Computed values

amorphous InGaZnO4 of low density (5.53 g/cm³), In atom (bonded to 5 O at 2.09 to 2.42 Å), defect-free, quenched sample 2; r2SCAN with semicore states (remark: such values missed their lab check, which had only other elements; a learned potential made the glass); quadrupole coupling C_Q of ¹¹⁵In -228 MHz
the reactant complex of the gas-phase ligand exchange Pt(acac)2 + Zn(C2H5)2 → Pt(C2H5)(acac) + Zn(C2H5)(acac), singlet; acac: acetylacetonate; ωB97M-V//ωB97X-D3(BJ) (remark: not checked against measurements); enthalpy at 298 K relative to the separated reactants -58.1 kJ/mol
beta-silicon nitride, point defect C(i), in the lowest form on its migration path; r²SCAN (remark: not checked against measurements); lowest principal value of the elastic dipole (positive if it expands the crystal) (charge -2, Fermi level at the valence band top) -4.5 eV; middle principal value of the elastic dipole (positive if it expands the crystal) (charge -2, Fermi level at the valence band top) 23.2 eV; highest principal value of the elastic dipole (positive if it expands the crystal) (charge -2, Fermi level at the valence band top) 26.2 eV
the reaction Al(CH3)Cl* → Al(CH3)* + Cl* on Al-terminated θ-CuAl2(001); r2SCAN+rVV10//rev-vdW-DF2 (remark: this method puts whole depositions too far uphill); reaction energy (each species adsorbed separately) 0.23 eV
paratellurite (tellurium dioxide), point defect F(O), in the growth that favours it most, with chemical potentials relative to the elements of -2.91 eV for F and -1.58 eV for O; r2SCAN with HSE06 band edges (remark: not checked against measurements); formation energy with Fermi level at valence band top (charge +1) -1.72 eV; formation energy with Fermi level at valence band top (charge 0) 1.36 eV; formation energy with Fermi level at valence band top (charge -1) 4.04 eV; formation energy with Fermi level in mid gap 0.36 eV
amorphous SiO2 film surface with an areal OH density of 4.1/nm², HfCl4 adsorbed on a full inhibitor layer of 1,2,4-triazole (bound by triazole + OH* → C2H2N3* + H2O; 3.4 per nm²), 1.45 nm² cell, gas at 10 Pa; transition-state theory on optB88-vdW//r2SCAN+rVV10 (remark: not checked against measurements; one patch of a glass that a learned potential made; the slab has a lower form; with estimated vibrations); log10 of the equilibrium fractional coverage by the intact molecule, ignoring reactions (250 °C) 0.0
a 3-atom Cu cluster on monolayer 1T-SnS2, unreacted with the surface; r2SCAN+rVV10 (remark: this method missed its lab check; a much lower form may have been missed; rests on an intact structure that is metastable against reacting with the surface); energy of the heaped or upright form less the flat-lying form -0.27 eV
AlN (wurtzite), Dy content 33.3% of cation sites, stress-free, one quasi-random Al32Dy16N48 cell, single domain; r2SCAN+rVV10 (remark: not checked against measurements); piezoelectric constant e33 1.96 C/m²; piezoelectric constant e31 -0.77 C/m²; piezoelectric constant e15 -0.41 C/m²; piezoelectric constant e31,f of a clamped film -1.79 C/m²
Zn-Ti co-doped wurtzite GaN with 4.17% Zn and 4.17% Ti on the cation sites, stress-free, one quasi-random Ga44Zn2Ti2N48 cell, uniform polarization reversal through the layered hexagonal structure; GGA-PBEsol (remark: the same calculation in r2SCAN+rVV10 missed its lab check; real films switch at far lower fields); intrinsic coercive field from the path's steepest slope (forward) 35.7 MV/cm; intrinsic coercive field from the path's steepest slope (backward) 35.1 MV/cm
MoCl5 adsorbed on Mo/N-terminated β-Mo2N(001); rev-vdW-DF2 (remark: this method missed its lab check); adsorption energy (negative if bound) -6.74 eV; formation energy (against Mo(s), HCl(g) and H2(g)) -7.41 eV
amorphous In-Ga-O with In:Ga = 2:1, Ga atom (bonded to 4 O; 3.96 Å from the defect) at an O vacancy holding one H (charge +1; as H on metal; the missing O was bonded to 3 In and 1 Ga; nearest metals In at 2.1 Å, Ga at 2.1 Å, In at 2.4 Å, In at 2.6 Å and In at 3.3 Å); LAK on r2SCAN geometries (remark: such values missed their lab check; a learned potential made the glass; the sign means little, as η is near 1); quadrupole coupling C_Q of ⁷¹Ga -11.4 MHz
the reaction SiH2Cl2* → SiH2Cl* + Cl* on Si-terminated CoSi2(111) precovered with 16.1 Si per nm², 1.12 nm² cell; harmonic transition-state theory on optB88-vdW//rev-vdW-DF2 (remark: the same calculation in rev-vdW-DF2 missed its lab check on clean surfaces' barriers); log10 of the forward rate constant in s⁻¹ (200 °C) 4.7; log10 of the forward rate constant in s⁻¹ (300 °C) 6.0; log10 of the forward rate constant in s⁻¹ (400 °C) 6.9; log10 of the backward rate constant in s⁻¹ (300 °C, per site at unit coverages) -1.2; log10 of the reaction probability per collision from the gas (300 °C) -6.4
gas-phase dissociative ionization e⁻ + Ir(allyl)(CO)3 → Ir(CO)3⁺ + allyl + 2 e⁻; PBE0-D3(BJ)//ωB97X-D3(BJ) (remark: not checked against measurements); thermochemical threshold energy at 0 K 10.56 eV
freestanding anatase (I41/amd) TiO2 (101) slab with 5 cation layers, bare; r2SCAN+rVV10 (remark: not checked against measurements; the k-mesh can miss a band edge); ionisation energy (mean of both faces) 7.71 eV; electron affinity (mean of both faces) 5.05 eV; calculated band gap (counting any surface states) 2.65 eV
reaction IrO(cod)* → IrO* + cod* on Ir(111), cod: 1,5-cyclooctadiene; harmonic transition-state theory on optB88-vdW//rev-vdW-DF2 (remark: the same calculation in rev-vdW-DF2 missed its lab check on barriers); log10 of the forward rate constant in s⁻¹ (200 °C) -3.8; log10 of the forward rate constant in s⁻¹ (300 °C) -0.6; log10 of the forward rate constant in s⁻¹ (400 °C) 1.7; log10 of the backward rate constant in s⁻¹ (300 °C, per site at unit coverages) 0.7
cubic Y2O3 (space group Ia-3), Mg on Y's site, on the 24d site with 6 O neighbours at a mean 2.28 Å; r2SCAN with HSE06 band edges + a polaron self-interaction correction (remark: a charge may not be stable; the host's gap may be too narrow; the carriers probably lie mostly on the host's atoms; this method missed its lab check); transition level above valence band (0/-1) 1.34 eV; transition level below conduction band (0/-1) 4.32 eV
gaseous MoO2(NEtMe)⁺, singlet, cation of: (ethylmethylamido)dioxomolybdenum; ωB97X-D3(BJ); zero-point energy 3.208 eV
IrSi (space group Pnma), randomly placed Si atoms on Ir sites, 6.0 per 100 lattice sites, or 12% of the Ir sites; LDA on PBEsol geometries (remark: a cell changed shape, which a film might not allow); density of states at the Fermi level 0.23 states/(eV atom)
amorphous HfO2 film surface with an areal OH density of 6.7/nm², reaction O-H* + HfCp2Cl2 → O-Hf(C5H5)Cl2* + CpH (HfCp2Cl2 = dichlorobis(cyclopentadienyl)hafnium) at a full inhibitor layer of acetic acid (bound by AcOH + OH* → C2H3O2* + H2O; 6.7 per nm²), less one molecule per cell,, 1.19 nm² cell, gas at 10 Pa; transition-state theory on ωB97M-V//r2SCAN+rVV10 (remark: not checked against measurements; a surface atom is drawn up, over an unknown barrier; from a constrained structure, not a true saddle; one patch of a glass that a learned potential made; the true top may be higher; with estimated vibrations); Arrhenius activation energy of the reaction from the adsorbed state (250 °C) 1.42 eV; log10 of the rate constant of the reaction from the adsorbed state in s⁻¹ (250 °C) -2.0; log10 of the reverse rate constant in s⁻¹ (250 °C) -2.8; log10 of the reaction probability per collision (250 °C) -12.3
initially bare Mo(110), after adsorbing 3.6 F per nm², reaction F(g) → F(surface), 0.84 nm² cell; r2SCAN+rVV10 (remark: this method missed its lab check); mean reaction energy (from zero up to this coverage) -5.23 eV
amorphous In-Ga-Zn-O (In:Ga:Zn = 5:1:6), O atom (of a hydroxyl; neighbours In at 2.16 Å (which has 6 O), Zn at 2.16 Å (5 O), Zn at 2.18 Å (5 O); H at 0.966 Å; 0.97 Å from the defect) at interstitial H (charge +1; as a hydroxyl; nearest metals Zn at 2.6 Å, Zn at 2.6 Å, In at 2.6 Å, Zn at 2.8 Å and Zn at 2.8 Å), 1 eV broadening, energy scale calibrated to ZnO's measured peak; LAK with a full core hole on r2SCAN geometries (remark: such values missed their lab check; a learned potential made the glass; includes a lasting rearrangement of the glass); onset of the O K-edge absorption (where the cross-section reaches 0.25 Mb) 532.82 eV; centroid of the O K-edge absorption (over 528 to 548 eV) 539.32 eV; peak energy of the O K-edge absorption (1st of 2 peaks) 535.1 eV; peak energy of the O K-edge absorption (2nd of 2 peaks) 538.5 eV
clean (0001) surface of ruthenium, reaction Ti(NMe2)4 → Ti(NMe2)3* + NMe2* (Ti(NMe2)4 = tetrakis(dimethylamido)titanium) at a full inhibitor layer of acetylacetone (enol) (bound by Hacac → C5H7O2* + ½ H2; 2.5 per nm²), 1.57 nm² cell; r2SCAN+rVV10 (remark: not checked against measurements; the inhibitors move aside, over an unknown barrier); reaction energy (from the separated reactants to the adsorbed products) 0.63 eV
Ti-doped Σ3 (112)[1-10] symmetric tilt grain boundary of fcc Rh, substituting for Rh 1.4 Å from the boundary plane, one solute atom per 0.71 nm²; r²SCAN (remark: this method missed its lab check); segregation energy from a substitutional site in bulk Rh (negative if bound) 0.09 eV
gallium nitride (GaN) (space group P63mc), wurtzite structure, in compression along [2-1-10], other stresses relaxed; r²SCAN (remark: past the first instability in r2SCAN); shortest Ga-N distance (among the unstrained crystal's neighbours, at the highest stress) 1.91 Å; longest Ga-N distance (among the unstrained crystal's neighbours, at the highest stress) 1.91 Å